Calculated properties

## monoclinic HfO2 (P21/c), Br on O's site, in its lowest form at each charge
r2SCAN meta-GGA results
remark: not checked against measurements
lowest diagonal component of the elastic dipole tensor in its principal axes, for charge state +3 and a Fermi level at the valence band edge (positive if it swells the crystal): 12.0 eV
middle principal elastic dipole moment at charge +3, Fermi level at VBM (sign convention: positive expands the crystal): 13.8 eV
largest eigenvalue of the defect force-dipole tensor at charge +3, with the Fermi level at the valence band edge (positive when the defect expands the lattice): 23.7 eV

## Si, Y_Si, in its lowest form at each charge
HSE06 hybrid DFT results
lowest diagonal component of the elastic dipole tensor in its principal axes, for charge state -1 and a Fermi level at the valence band edge (positive if it swells the crystal): 4.2 eV
middle principal elastic dipole moment at charge -1, Fermi level at VBM (sign convention: positive expands the crystal): 6.6 eV
largest eigenvalue of the defect force-dipole tensor at charge -1, with the Fermi level at the valence band edge (positive when the defect expands the lattice): 6.6 eV

## c-In2O3, N_O-V_In associate, in its lowest form at each charge
HSE06 hybrid DFT results
remark: the supercell may bias an open shell's anisotropy; not checked against measurements
lowest eigenvalue of the elastic dipole tensor in charge state 0 (positive for lattice expansion): -1.9 eV
intermediate eigenvalue of the elastic dipole tensor in charge state 0 (positive for lattice expansion): 5.7 eV
maximum eigenvalue of the elastic dipole tensor Pij for q = 0 (positive = expansive): 6.5 eV

## InGaZnO4 (P2/m), interstitial O next to interstitial O, with its cations ordered, in its lowest form at each charge
DD-r²SCAN results
remark: the pair may not be bound; not checked against measurements
lowest diagonal component of the elastic dipole tensor in its principal axes, for charge state +2 and a Fermi level at the valence band edge (positive if it swells the crystal): 20.4 eV
middle principal elastic dipole moment at charge +2, Fermi level at VBM (sign convention: positive expands the crystal): 28.6 eV
largest eigenvalue of the defect force-dipole tensor at charge +2, with the Fermi level at the valence band edge (positive when the defect expands the lattice): 35.7 eV

## beta-Si3N4, B_Si-H_i associate, in its lowest form at each charge
r2SCAN meta-GGA results
remark: not checked against measurements
lowest eigenvalue of the elastic dipole tensor in charge state 0 (positive for lattice expansion): -10.5 eV
intermediate eigenvalue of the elastic dipole tensor in charge state 0 (positive for lattice expansion): -3.1 eV
maximum eigenvalue of the elastic dipole tensor Pij for q = 0 (positive = expansive): 6.1 eV

## 4H-SiC, Fe_Si, in its lowest form at each charge
HSE06 hybrid DFT results
remark: not checked against measurements
lowest diagonal component of the elastic dipole tensor in its principal axes, for charge state -1 and a Fermi level at the valence band edge (positive if it swells the crystal): 5.5 eV
middle principal elastic dipole moment at charge -1, Fermi level at VBM (sign convention: positive expands the crystal): 5.5 eV
largest eigenvalue of the defect force-dipole tensor at charge -1, with the Fermi level at the valence band edge (positive when the defect expands the lattice): 9.5 eV

## GaN, Li_Ga-V_N associate, in its lowest form at each charge
HSE06 hybrid DFT results
remark: not checked against measurements
lowest diagonal component of the elastic dipole tensor in its principal axes, for charge state -1 and a Fermi level at the valence band edge (positive if it swells the crystal): -4.7 eV
middle principal elastic dipole moment at charge -1, Fermi level at VBM (sign convention: positive expands the crystal): -4.7 eV
largest eigenvalue of the defect force-dipole tensor at charge -1, with the Fermi level at the valence band edge (positive when the defect expands the lattice): 1.1 eV

## alpha-Al2O3, Si_Al, in its lowest form at each charge
DD-r²SCAN results
remark: not checked against measurements
lowest diagonal component of the elastic dipole tensor in its principal axes, for charge state +1 and a Fermi level at the valence band edge (positive if it swells the crystal): -7.6 eV
middle principal elastic dipole moment at charge +1, Fermi level at VBM (sign convention: positive expands the crystal): -7.6 eV
largest eigenvalue of the defect force-dipole tensor at charge +1, with the Fermi level at the valence band edge (positive when the defect expands the lattice): 1.3 eV